Calculated properties

formula, symmetry, system, theory, remark, result, lab value
KSnAs, P63mc, -, DFT (r2SCAN), without LO-TO splitting, highest zone-center phonon frequency 219 cm-1, -
LaIrSi3, "I4mm, No. 107", -, DFT (r2SCAN), -, density 7.61 g/cm³; energy above competing phases -60 meV/atom; cohesive energy 5.90 eV/atom; states at Fermi level 0.31 per eV per atom, -
Lu3YSn2C2, P3m1, -, DFT (r2SCAN), -, formation energy -0.70 eV/atom, -
AgCu2NbSe4, "P-42m, No. 111", -, DFT (r2SCAN), -, mean electron effective mass 1.18 m_e, -
LaZnPO, "R-3m, No. 166", -, G0W0 from r²SCAN, -, least direct gap by G0W0 from r2SCAN 2.10 eV; excess of the least direct gap over the band gap by G0W0 from r2SCAN 0.00 eV, LaZnPO (P4/nmm): band gap = 1.5 eV (approximate)
Hf4CN3, "I4/mmm, No. 139", "wavelength: 800, thickness: 10", DFT (PBEsol), -, contrast of the reflectance between polarisations at 800 nm 4 points, -
Sn3SeS2, "P2_1/c, No. 14", -, DFT (r2SCAN), -, formation energy -0.47 eV/atom, -
PrRhC2, "Amm2, No. 38", -, DFT (r2SCAN), -, formation energy -0.38 eV/atom, -
Li3Pd2Pt, "P-6m2, No. 187", -, rev-vdW-DF2, -, net magnetic moment 0.00 μB/atom, -
CsNb2O5F, "Cc, No. 9", -, DFT (r2SCAN), -, formation energy -2.92 eV/atom, -
rubidium trifluorocadmate, "R-3, No. 148", -, DFT (r2SCAN), -, calculated least direct gap 4.78 eV, -
SrMgPd, P-62m, -, DFT (PBEsol), -, phonon-limited resistivity at 300 K 12.8 μΩ cm, -
Na2Ge(BO3)2, R-3m, -, DFT (r2SCAN), -, density 3.58 g/cm³; energy above competing phases 61 meV/atom; cohesive energy 5.44 eV/atom, -
BAsS4, "I-4, No. 82", -, DFT (LDA), -, depth of absorption at 30.4 nm by TDDFT 109.0 nm; depth of absorption at 58.4 nm by TDDFT 15.5 nm; reflectance at 30.4 nm by TDDFT 0.26 %; reflectance at 58.4 nm by TDDFT 14.0 %; depth of absorption at 30.4 nm over that at 58.4 nm 7.0, -
Li4GaGe3, P4/mmm, -, DFT (r2SCAN), -, net magnetic moment 0.00 μB/atom, -
cesium strontium trifluoride, "Pm-3m, No. 221", -, DFT (r2SCAN), -, density 4.26 g/cm³; energy above competing phases 18 meV/atom; cohesive energy 4.69 eV/atom, -
Mg3Pt3ZnGe3, "P3m1, No. 156", -, DFT (r2SCAN), -, volume 17.4 Å³/atom, -
CaLaOs4Si4, "P4/mmm, No. 123", -, r²SCAN+rVV10, -, volume 17.3 Å³/atom, -
disodium tetratellurite, "P-1, No. 2", -, hybrid DFT (HSE06), -, calculated least direct gap 4.39 eV, -
NaBaPdH3, "P6_3/mmc, No. 194", -, G0W0 from r²SCAN, -, least direct gap by G0W0 from r2SCAN 3.02 eV; excess of the least direct gap over the band gap by G0W0 from r2SCAN 0.36 eV, -
Y5GeSi2, Cmcm, -, "r²SCAN+rVV10, from the Fermi surface", -, mean plasma frequency 1.68 eV, -
Be2GeO4, "P-1, No. 2", "temperature: 300, bands: hse06, carriers: electrons, doping: 19", perturbation theory (r²SCAN), -, "electronic permittivity, as AMSET was given it 3.0", -
tetragonal zircon bismuth vanadium tetraoxide, "I4_1/amd, No. 141", gap: HSE06, the Bethe-Salpeter equation (on r²SCAN's bands), -, binding energy of the lowest singlet exciton by the Bethe-Salpeter equation 0.464 eV; height of the first bright exciton above the lowest singlet 0.000 meV; total oscillator strength of the first bright exciton 2.32 per nm³; best-polarised oscillator strength of the first bright exciton 7.0 per nm³; height of the lowest singlet exciton above the lowest triplet 192.3 meV, -
Zn2Ge2SbP3, "C2, No. 5", -, hybrid DFT (HSE06), -, calculated band gap 1.42 eV, -